DFT results

Q: What does DFT (r2SCAN) give for Ga2Al3PSb4 [R3m]?
A: The volume per atom is 27.3 Å^3/atom.

Q: What does DFT (PBEsol) give for trigonal BaMgPd$_{2}$Ag$_{2}$ [P$\bar{3}$m1]?
A: The volume per atom is 22.1 Å^3/atom.

Q: What does DFT (LDA) give for trigonal Ti$_{4}$S$_{2}$Se$_{5}$Te [P3m1]?
A: The volume per atom is 19.7 Å^3/atom.

Task: estimate the DFT (r2SCAN) result for monoclinic MoIrCuAl$_{3}$ [P2/m].
Answer: volume per atom 17.1 Å^3/atom

Q: What does r2SCAN+SOC give for tetragonal Pt$_{5}$GaP [P4/mmm]?
A: The volume per atom is 15.0 Å^3/atom.

Q: What does CHGNet 0.3.0+D3(BJ) (machine-learned potential) give for SrBi2O4 [R-3m] (+3% uniaxial strain along [11-20])?
A: The volume per atom is 18.5 Å^3/atom.

Q: What does WC give for trigonal PbSi$_{2}$CGe$_{2}$ [P3m1] (+1% isotropic strain within the (11$\bar{2}$0) plane)?
A: The volume per atom is 21.0 Å^3/atom.

Q: What does DFT (PBEsol) give for Nb2VIr [Ama2]?
A: The volume per atom is 15.6 Å^3/atom.

Q: What does PBEsol+D3 give for Mg2SnZnO4 [Pmm2]?
A: The volume per atom is 11.7 Å^3/atom.

Task: estimate the r2SCAN+rVV10+SOC result for rhombohedral CsTlBr$_{2}$ [R$\bar{3}$m].
Answer: volume per atom 40.9 Å^3/atom

Task: estimate the r2SCAN+SOC result for cubic SnGe$_{5}$N$_{8}$ [F$\bar{4}$3m] (-0.8% isotropic strain within the (001) plane).
Answer: volume per atom 10.4 Å^3/atom

Task: estimate the DFT (r2SCAN) result for V3PtN [Pm-3m].
Answer: volume per atom 12.0 Å^3/atom

Q: What does SevenNet-0+D3(BJ) (machine-learned potential) give for orthorhombic LuAl$_{2}$N$_{3}$ [Imm2]?
A: The volume per atom is 12.2 Å^3/atom.

Q: What does DFT (r2SCAN) give for tetragonal Si$_{5}$C [I$\bar{4}$m2] (+0.75% isotropic strain within the (001) plane)?
A: The volume per atom is 16.6 Å^3/atom.

Task: estimate the DFT (PBEsol) result for rhombohedral Sc$_{2}$In$_{2}$AlN$_{5}$ [R$\bar{3}$m].
Answer: volume per atom 11.2 Å^3/atom

Task: estimate the DFT (PBEsol) result for trigonal AgGeBi [P3m1].
Answer: volume per atom 22.9 Å^3/atom